DFT results

Calculations on tin iron germanide (SnFe₃Ge₂) (space group P6̄m2) (ferromagnetic (0001) planes stacked antiferromagnetically) with DFT-LDA yield an average DOS within approximately ±0.4 eV of the Fermi level of 0.765 states/eV per atom and a highest spin moment of any atom of 1.782 Bohr magnetons.
With r2SCAN meta-GGA, we obtain for molybdenum vanadium oxide (MoV₃O₈) (space group C2/m) (-1.5% isotropic strain within the (001) plane) an average DOS within approximately ±0.4 eV of the Fermi level of 0.397 states/eV per atom, a degree of spin polarisation around E_F of 91.99 %, a highest spin moment of any atom of 1.182 Bohr magnetons, a strain energy of 4.342 meV atom⁻¹ and a mean in-plane stress (negative in compression) of -4.454 GPa.
Calculations on magnesium cadmium tungsten telluride (Mg₂CdWTe₆) (space group Pmmn) with DFT (PBEsol) yield an average DOS within approximately ±0.4 eV of the Fermi level of 0.512 states/eV per atom and a relative energy E_rel (reference: Imm2 structure) of -32.43 meV atom⁻¹.
Calculations on PdCo2B (space group Pnma) (on the lattice of FeCo2B) with SCAN yield an average DOS within approximately ±0.4 eV of the Fermi level of 0.618 states/eV per atom, a degree of spin polarisation around E_F of -54.06 % and a highest spin moment of any atom of 1.405 Bohr magnetons.
With r²SCAN+SOC, we obtain for In₂Al₄As₄BiP (space group P3m1) an average DOS within approximately ±0.4 eV of the Fermi level of 0.129 states/eV per atom.
With DFT (PBE), we obtain for CaMgTe2Se8 (space group I-4) (at 8 GPa) an average DOS within approximately ±0.4 eV of the Fermi level of 0.401 states/eV per atom.
With PBE+D3, we obtain for Si₈C₇Ge (space group Pm) (+2% isotropic strain within the (100) plane) an average DOS within approximately ±0.4 eV of the Fermi level of 0.078 states/eV per atom.
Calculations on nickel mercury selenide (Ni₂HgSe₃) (space group P3̄m1) with optB86b-vdW yield an average DOS within approximately ±0.4 eV of the Fermi level of 0.305 states/eV per atom.
With rev-vdW-DF2, we obtain for lithium gold antimonide (LiAuSb) (space group P4₂22) an average DOS within approximately ±0.4 eV of the Fermi level of 0.418 states/eV per atom and an energy per atom referenced to the F4̄3m atomic arrangement of 82.95 meV atom⁻¹.
Calculations on Sb4AlGaN3P3 (space group P3m1) with DFT-LDA yield an average DOS within approximately ±0.4 eV of the Fermi level of 0.249 states/eV per atom.
Calculations on tantalum niobium nitride (Ta₂NbN₃) (space group Imm2) (Imm2 ordering, 50% unlike pairs) with DFT (PBEsol) yield an average DOS within approximately ±0.4 eV of the Fermi level of 0.082 states/eV per atom.
With r²SCAN+rVV10, we obtain for W3HfS8 (space group P-6m2) an average DOS within approximately ±0.4 eV of the Fermi level of 0.090 states/eV per atom.
Calculations on titanium vanadium niobium oxide (TiV₂NbO₈) (space group C2/m) (+2.4% isotropic strain within the (010) plane) with DFT (PBE) yield an average DOS within approximately ±0.4 eV of the Fermi level of 0.458 states/eV per atom, a degree of spin polarisation around E_F of 89.02 %, a highest spin moment of any atom of 1.356 Bohr magnetons, a strain energy of 12.34 meV atom⁻¹ and a mean in-plane stress (negative in compression) of 7.726 GPa.
With DFT (PBEsol), we obtain for WTiC (space group Pna21) an average DOS within approximately ±0.4 eV of the Fermi level of 0.443 states/eV per atom.
With DFT-LDA, we obtain for CoFe2O4 (space group Fd-3m) (at 5 GPa) an average DOS within approximately ±0.4 eV of the Fermi level of 0.905 states/eV per atom, a degree of spin polarisation around E_F of -85.67 % and a highest spin moment of any atom of 2.081 Bohr magnetons.
With optB88-vdW, we obtain for Re₂S₃Se (space group P6̄m2) an average DOS within approximately ±0.4 eV of the Fermi level of 0.860 states/eV per atom.